## MgY$_{4}$Zn$_{2}$Al (space group R-3m)
DFT-r2SCAN results
formation energy per atom: -0.3 eV atom⁻¹